| compound | space group | case | functional | remark | result | experiment |
|---|---|---|---|---|---|---|
| Ag2InAsTe4 | I-4 | - | GGA-PBEsol | - | average electron effective mass 0.24 m_0 | - |
| Mg3Cd4Se7 | R3m | on the lattice of Mg3Zn4Se7 | HLE16 | - | average electron effective mass 0.28 m_0 | - |
| Ti4AuTl3 | P4/mmm | - | HSE | - | density of states within about 0.2 eV of the Fermi energy 0.642 states/eV per atom | - |
| Ag3CuF8 | R-3m | - | PBEsol+D3(BJ) | doubtful: it includes the strain energy of another functional's geometry | formation enthalpy -1.12 eV per atom | - |
| Na2SrMnP2O8 | P-3m1 | using the Na2BaMnP2O8 cell parameters | GGA-PBEsol | - | average electron effective mass 1.10 m_0 | - |
| Cd3HgS4 | Amm2 | - | DFT-LDA | - | hole eff. mass (directional harmonic avg.) 0.438 m_0 | - |
| Zr3Rh2Ga4 | P-6 | at a pressure of 4 GPa | HSE | - | theoretical electronic band gap 0.00 eV | - |
| CrPt7 | I4/mmm | uniaxial strain ∥ [001]: +3% | revTPSS | - | magnetization M 0.35 Bohr magnetons per atom | - |
| ScTi2Fe3 | P4/mmm | - | MS-B86bl | - | density of states within about 0.2 eV of the Fermi energy 0.347 states/eV per atom | - |
| ruthenocene (C10H10Ru) | - | shear strain of +3% between the [100] and [001] directions | HSE06+D3 | - | theoretical direct gap Eg,dir 5.174 eV; strain-induced change in total energy 0.210 meV/atom; σ_shear 0.185 GPa | - |
| Pt2NiCuAl6 | P3m1 | - | HSE | - | theoretical electronic band gap 0.00 eV | - |
| ScSbSe3 | P2_1/m | - | LAK | - | theoretical electronic band gap 0.92 eV | - |
| C18H8N4O2 | C2/m | at a pressure of 2 GPa | r²SCAN+D3(BJ) | - | hole eff. mass (directional harmonic avg.) 1.725 m_0 | - |
| Co3Ru | P-6m2 | - | BEEF-vdW | - | formation enthalpy 0.12 eV per atom | - |
| HfScAl | P63/mmc | - | HSE | - | theoretical electronic band gap 0.00 eV | - |
| SnSe2 | R3m | at a pressure of 0.5 GPa | DFT-LDA | - | theoretical electronic band gap 0.00 eV | SnSe2 (phase not stated) at ambient pressure: band gap 1.0 eV (indirect, bulk) |
| TaV2Nb2Si10 | I4/mmm | at a pressure of 5 GPa | GGA-PBEsol | - | V/N 13.4 Å³/atom | - |
| LaSe2 | Pma2 | - | TM | doubtful: it includes the strain energy of another functional's geometry | formation enthalpy -1.86 eV per atom | - |
| Sr2SiGeH12 | R-3m | - | SOGGA | - | average electron effective mass 0.29 m_0 | - |
| Rh8Cu | I4/mmm | at a pressure of 16 GPa | r²SCAN | - | unit-cell edge length a 7.895 angstrom; unit-cell edge length c 3.728 angstrom; calculated density 12.67 g/cm³; average nearest-neighbour interatomic distance 2.628 angstrom; minimum first-shell coordination distance d_min of Rh 2.628 angstrom; d_max from Rh to its first coordination shell 2.640 angstrom | - |
| UNi2Si2 | I4/mmm | - | GGA-PBEsol | - | density of states within about 0.4 eV of the Fermi energy 1.502 states/eV per atom; largest atomic spin magnetic moment 1.562 μB | - |
| In4S2Se3Te | Pm | - | r²SCAN+D3(BJ) | doubtful: the gap is so narrow that the bands may be inverted | average electron effective mass 0.31 m_0 | - |
| CaSeO3 | P2_1/c | - | r²SCAN | doubtful: it includes the strain energy of another functional's geometry | formation enthalpy -2.07 eV per atom | - |
| LaTa2Ge2 | I4/mmm | - | TPSS | - | density of states within about 0.2 eV of the Fermi energy 0.333 states/eV per atom | - |